DFT results

Calculations on hexagonal ScHf$_2$N$_3$ (space group P6$_3$mc, no. 186) (spin-orbit: if heavy) with Ziman's formula (on r²SCAN's electron-phonon coupling, with PBEsol's spin-orbit correction) yield a r2SCAN phonon-limited temperature coefficient of resistivity α at room temperature with any correction for spin-orbit coupling of 0.471 % per K.

Calculations on BaAu2 (space group P6/mmm) (spin-orbit: if heavy) with Ziman's formula (on r²SCAN's electron-phonon coupling, with PBEsol's spin-orbit correction) yield a r2SCAN phonon-limited temperature coefficient of resistivity α at room temperature with any correction for spin-orbit coupling of 0.338 % per K.

Calculations on hexagonal Rh3AlBi2 (space group P6_3/mcm) (spin-orbit: if heavy) with Ziman's formula (on r²SCAN's electron-phonon coupling, with PBEsol's spin-orbit correction) yield a r2SCAN phonon-limited temperature coefficient of resistivity α at room temperature with any correction for spin-orbit coupling of 0.347 % per K.

With Ziman's formula (on r²SCAN's electron-phonon coupling, with PBEsol's spin-orbit correction), we obtain for orthorhombic Ta$_2$Nb$_4$GaAl$_3$ (space group Amm2, no. 38) (spin-orbit: if heavy) a r2SCAN phonon-limited temperature coefficient of resistivity α at room temperature with any correction for spin-orbit coupling of 0.376 % per K.

With Ziman's formula (on r²SCAN's electron-phonon coupling, with PBEsol's spin-orbit correction), we obtain for TaNbC2 (space group P63/mmc) (spin-orbit: if heavy) a r2SCAN phonon-limited temperature coefficient of resistivity α at room temperature with any correction for spin-orbit coupling of 0.445 % per K.

With Ziman's formula (on r²SCAN's electron-phonon coupling, with PBEsol's spin-orbit correction), we obtain for Y2SbTe3 (space group P-4m2) (spin-orbit: if heavy) a r2SCAN phonon-limited temperature coefficient of resistivity α at room temperature with any correction for spin-orbit coupling of 0.348 % per K.

Calculations on NbSn (space group P6/mmm) (spin-orbit: if heavy) with Ziman's formula (on r²SCAN's electron-phonon coupling, with PBEsol's spin-orbit correction) yield a r2SCAN phonon-limited temperature coefficient of resistivity α at room temperature with any correction for spin-orbit coupling of 0.366 % per K.

With Ziman's formula (on r²SCAN's electron-phonon coupling, with PBEsol's spin-orbit correction), we obtain for cubic Ta$_3$Os (space group Pm$\bar{3}$n, no. 223) (spin-orbit: if heavy) a r2SCAN phonon-limited temperature coefficient of resistivity α at room temperature with any correction for spin-orbit coupling of 0.359 % per K.

With Ziman's formula (on r²SCAN's electron-phonon coupling, with PBEsol's spin-orbit correction), we obtain for orthorhombic Lu$_3$SiSe$_2$ (space group Immm, no. 71) (spin-orbit: if heavy) a r2SCAN phonon-limited temperature coefficient of resistivity α at room temperature with any correction for spin-orbit coupling of 0.359 % per K.

With Ziman's formula (on r²SCAN's electron-phonon coupling, with PBEsol's spin-orbit correction), we obtain for orthorhombic Ta$_2$BC (space group Cmcm, no. 63) (spin-orbit: if heavy) a r2SCAN phonon-limited temperature coefficient of resistivity α at room temperature with any correction for spin-orbit coupling of 0.394 % per K.

Calculations on ScTe3 (space group Cmcm) (spin-orbit: if heavy) with Ziman's formula (on r²SCAN's electron-phonon coupling, with PBEsol's spin-orbit correction) yield a r2SCAN phonon-limited temperature coefficient of resistivity α at room temperature with any correction for spin-orbit coupling of 0.346 % per K.

With Ziman's formula (on r²SCAN's electron-phonon coupling, with PBEsol's spin-orbit correction), we obtain for Th2Bi3Te (space group P4mm) (spin-orbit: if heavy) a r2SCAN phonon-limited temperature coefficient of resistivity α at room temperature with any correction for spin-orbit coupling of 0.343 % per K.

Calculations on Ag2Au3 (space group P4/m) with Ziman's formula (on r²SCAN's electron-phonon coupling, with PBEsol's spin-orbit correction) yield a r2SCAN phonon-limited temperature coefficient of resistivity α at room temperature with any correction for spin-orbit coupling of 0.343 % per K.

With Ziman's formula (on r²SCAN's electron-phonon coupling, with PBEsol's spin-orbit correction), we obtain for rhombohedral KHf$_4$N$_5$ (space group R$\bar{3}$m, no. 166) (spin-orbit: if heavy) a r2SCAN phonon-limited temperature coefficient of resistivity α at room temperature with any correction for spin-orbit coupling of 0.408 % per K.

With Ziman's formula (on r²SCAN's electron-phonon coupling, with PBEsol's spin-orbit correction), we obtain for tetragonal TiTa$_5$Re$_4$ (space group P4/mmm, no. 123) (spin-orbit: if heavy) a r2SCAN phonon-limited temperature coefficient of resistivity α at room temperature with any correction for spin-orbit coupling of 0.371 % per K.

With Ziman's formula (on r²SCAN's electron-phonon coupling, with PBEsol's spin-orbit correction), we obtain for cubic Ti$_3$TaN$_4$ (space group Pm$\bar{3}$m, no. 221) a r2SCAN phonon-limited temperature coefficient of resistivity α at room temperature with any correction for spin-orbit coupling of 0.393 % per K.

Calculations on rocksalt hafnium(III) nitride with Ziman's formula (on r²SCAN's electron-phonon coupling, with PBEsol's spin-orbit correction) yield a r2SCAN phonon-limited temperature coefficient of resistivity α at room temperature with any correction for spin-orbit coupling of 0.399 % per K.

With Ziman's formula (on r²SCAN's electron-phonon coupling, with PBEsol's spin-orbit correction), we obtain for Y3Sb2Te (space group Immm) (spin-orbit: if heavy) a r2SCAN phonon-limited temperature coefficient of resistivity α at room temperature with any correction for spin-orbit coupling of 0.354 % per K.

Calculations on cubic Li$_2$CuSn (space group F$\bar{4}$3m, no. 216) (spin-orbit: if heavy) with Ziman's formula (on r²SCAN's electron-phonon coupling, with PBEsol's spin-orbit correction) yield a r2SCAN phonon-limited temperature coefficient of resistivity α at room temperature with any correction for spin-orbit coupling of 0.375 % per K.

Calculations on orthorhombic Lu$_3$SnSe$_2$ (space group Immm, no. 71) (spin-orbit: if heavy) with Ziman's formula (on r²SCAN's electron-phonon coupling, with PBEsol's spin-orbit correction) yield a r2SCAN phonon-limited temperature coefficient of resistivity α at room temperature with any correction for spin-orbit coupling of 0.348 % per K.

Calculations on rhombohedral CuGeAsTe (space group R3m, no. 160) with Ziman's formula (on r²SCAN's electron-phonon coupling, with PBEsol's spin-orbit correction) yield a r2SCAN phonon-limited temperature coefficient of resistivity α at room temperature with any correction for spin-orbit coupling of 0.356 % per K.

Calculations on Lu4SiAsSe2 (space group P2/m) (spin-orbit: if heavy) with Ziman's formula (on r²SCAN's electron-phonon coupling, with PBEsol's spin-orbit correction) yield a r2SCAN phonon-limited temperature coefficient of resistivity α at room temperature with any correction for spin-orbit coupling of 0.360 % per K.

Calculations on trigonal In$_3$As$_2$Te (space group P$\bar{3}$m1, no. 164) (spin-orbit: if heavy) with Ziman's formula (on r²SCAN's electron-phonon coupling, with PBEsol's spin-orbit correction) yield a r2SCAN phonon-limited temperature coefficient of resistivity α at room temperature with any correction for spin-orbit coupling of 0.349 % per K.

Calculations on orthorhombic Ta$_2$Mo$_4$C$_3$N$_3$ (space group Pmm2, no. 25) (spin-orbit: if heavy) with Ziman's formula (on r²SCAN's electron-phonon coupling, with PBEsol's spin-orbit correction) yield a r2SCAN phonon-limited temperature coefficient of resistivity α at room temperature with any correction for spin-orbit coupling of 0.480 % per K.

With Ziman's formula (on r²SCAN's electron-phonon coupling, with PBEsol's spin-orbit correction), we obtain for cubic ScZr$_3$Os$_4$ (space group Im$\bar{3}$m, no. 229) (spin-orbit: if heavy) a r2SCAN phonon-limited temperature coefficient of resistivity α at room temperature with any correction for spin-orbit coupling of 0.367 % per K.

Calculations on Lu4Sb3Se (space group Cmmm) (spin-orbit: if heavy) with Ziman's formula (on r²SCAN's electron-phonon coupling, with PBEsol's spin-orbit correction) yield a r2SCAN phonon-limited temperature coefficient of resistivity α at room temperature with any correction for spin-orbit coupling of 0.348 % per K.

With Ziman's formula (on r²SCAN's electron-phonon coupling, with PBEsol's spin-orbit correction), we obtain for trigonal CsAu$_2$In$_3$ (space group P$\bar{3}$m1, no. 164) (spin-orbit: if heavy) a r2SCAN phonon-limited temperature coefficient of resistivity α at room temperature with any correction for spin-orbit coupling of 0.341 % per K.

Calculations on Pt4Te3Se (space group R3m) (spin-orbit: if heavy) with Ziman's formula (on r²SCAN's electron-phonon coupling, with PBEsol's spin-orbit correction) yield a r2SCAN phonon-limited temperature coefficient of resistivity α at room temperature with any correction for spin-orbit coupling of 0.348 % per K.

Calculations on tetragonal SrW$_4$C$_4$ (space group I4/m, no. 87) (spin-orbit: if heavy) with Ziman's formula (on r²SCAN's electron-phonon coupling, with PBEsol's spin-orbit correction) yield a r2SCAN phonon-limited temperature coefficient of resistivity α at room temperature with any correction for spin-orbit coupling of 0.404 % per K.

Calculations on RhIr2Sn3 (space group Pmc21) (spin-orbit: if heavy) with Ziman's formula (on r²SCAN's electron-phonon coupling, with PBEsol's spin-orbit correction) yield a r2SCAN phonon-limited temperature coefficient of resistivity α at room temperature with any correction for spin-orbit coupling of 0.351 % per K.

Calculations on antiperovskite Lu3InN (space group Pm-3m) (spin-orbit: if heavy) with Ziman's formula (on r²SCAN's electron-phonon coupling, with PBEsol's spin-orbit correction) yield a r2SCAN phonon-limited temperature coefficient of resistivity α at room temperature with any correction for spin-orbit coupling of 0.377 % per K.

Calculations on tetragonal TaNbZn$_4$Ga$_2$ (space group P4/mmm, no. 123) (spin-orbit: if heavy) with Ziman's formula (on r²SCAN's electron-phonon coupling, with PBEsol's spin-orbit correction) yield a r2SCAN phonon-limited temperature coefficient of resistivity α at room temperature with any correction for spin-orbit coupling of 0.368 % per K.